1. hexagonal cadmium(II) sulfide, S-site Ge (Ge_S), 1/24 substitution: r2SCAN M_tot per cell 2 μ_B, largest local spin magnetic moment μ_spin 0.565 μ_B
2. chalcopyrite CuGaS2 (I-42d), Zr substituting for Cu, 1 in 8: WC (remark: doubtful: the moment doesn't fit the electron count, so bands are partly filled on this k-mesh) M_tot per cell 1.669 μ_B, largest local spin magnetic moment μ_spin 0.631 μ_B
3. Pb₂CaSrTe₄ (P2/m), Pb-site Bi (Bi_Pb) (site 1 of 2), 1/8 substitution: vdW-DF M_tot per cell 1 μ_B, largest local spin magnetic moment μ_spin 0.584 μ_B
4. Ba2LaRuO6 (R-3), V substituting for Ru, 1 in 4: PBEsol (remark: not the ground state) M_tot per cell 9 μ_B, largest local spin magnetic moment μ_spin 1.654 μ_B
5. Al₃GaP₄ (Amm2), neutral Al vacancy (V_Al) (site 2 of 2), 32 atoms per supercell: r2SCAN (remark: doubtful: the moment doesn't fit the electron count, so bands are partly filled on this k-mesh) M_tot per cell 1.666 μ_B, largest local spin magnetic moment μ_spin 0.301 μ_B
6. Al₃CrMg₂S₈ (R-3m), neutral Mg vacancy (V_Mg), 28 atoms per supercell: PBEsol M_tot per cell 4 μ_B, largest local spin magnetic moment μ_spin 2.530 μ_B
7. orthorhombic lanthanum orthotantalate, Ta-site Rh (Rh_Ta), Rh doping level: 12.5%: r2SCAN M_tot per cell 2 μ_B, largest local spin magnetic moment μ_spin 0.926 μ_B
8. Ca₃LiSbO₆ (R-3c), Sb-site Ge (Ge_Sb), 1/4 substitution: TPSS M_tot per cell 1 μ_B, largest local spin magnetic moment μ_spin 0.096 μ_B
9. lutetium trifluoride (Pm-3m), neutral interstitial Lu (Luᵢ), 32 atoms per supercell: r2SCAN M_tot per cell 1 μ_B
10. AgKF₆ (R-3m), Ag-site Cd (Cd_Ag), 1/4 substitution: PBEsol M_tot per cell 3 μ_B, largest local spin magnetic moment μ_spin 0.385 μ_B
11. Co₃Ir₃Ru (P6₃/m), Ru-site Fe (Fe_Ru), 1/4 substitution: PBEsol (remark: doubtful) M_tot per cell 16.95 μ_B
12. Ba3W2O9 (R-3m), Sc substituting for Ba (site 2 of 2), 1 in 6: r2SCAN (remark: doubtful) M_tot per cell 0.500 μ_B, largest local spin magnetic moment μ_spin 0.146 μ_B
13. Y2MnSnO6 (R3), Bi substituting for Y (site 2 of 2), 1 in 8: r2SCAN M_tot per cell 20 μ_B, largest local spin magnetic moment μ_spin 4.139 μ_B
14. CdRb₂Cl₂Br₂ (I4/mmm), Br-site Te (Te_Br), 1/10 substitution: PBEsol+D3 M_tot per cell 1 μ_B, largest local spin magnetic moment μ_spin 0.819 μ_B
15. Cd₅MgSe₄Te₂ (P3m1), Se-site Bi (Bi_Se) (site 3 of 4), 1/12 substitution: BLYP (remark: doubtful) M_tot per cell 0.378 μ_B, largest local spin magnetic moment μ_spin 0.129 μ_B
16. PbSrNa₂Cl₆ (R3), neutral Na-on-Sr antisite (Na_Sr), 40 atoms per supercell: r2SCAN M_tot per cell 1 μ_B, largest local spin magnetic moment μ_spin 0.078 μ_B
17. Na4Ag2PSb (Amm2), Ge substituting for Sb, 1 in 4: AM05 M_tot per cell 0.923 μ_B, largest local spin magnetic moment μ_spin 0.176 μ_B
18. lanthanum stannate pyrochlore, O-site H (H_O) (next to 4 La), 1/28 substitution: r2SCAN (remark: doubtful: the moment doesn't fit the electron count, so bands are partly filled on this k-mesh) M_tot per cell 0.889 μ_B, largest local spin magnetic moment μ_spin 0.054 μ_B
19. ZnCo₂Rh₉ (P4/mmm), neutral Co vacancy (V_Co), 48 atoms per supercell: HSE06 (remark: doubtful: the cells may be in different spin or electronic states, so their differences needn't come from the stated change) M_tot per cell 26.81 μ_B
20. VBr2I (Cmcm), Cl substituting for Br, 1 in 16: HSE06+D3(BJ) M_tot per cell 16 μ_B, largest local spin magnetic moment μ_spin 1.935 μ_B
21. K2LiAs (Cmcm), neutral K vacancy, 32-atom cell: GAM (remark: doubtful: the moment doesn't fit the electron count, so bands are partly filled on this k-mesh) M_tot per cell 0.765 μ_B, largest local spin magnetic moment μ_spin 0.136 μ_B
22. ilmenite NiTiO3 (R-3), Cl substituting for O, 1 in 24: r2SCAN+rVV10 (remark: not the ground state) M_tot per cell 15 μ_B, largest local spin magnetic moment μ_spin 1.649 μ_B
23. PbBrI (Pnma), Pb-site In (In_Pb), 1/8 substitution: LDA (remark: doubtful: the moment doesn't fit the electron count, so bands are partly filled on this k-mesh) M_tot per cell 0.818 μ_B, largest local spin magnetic moment μ_spin 0.236 μ_B
24. 2H-ScCuO2 (P63/mmc), Cr substituting for Sc, 12.5% Cr: TASK M_tot per cell 2.999 μ_B, largest local spin magnetic moment μ_spin 3.116 μ_B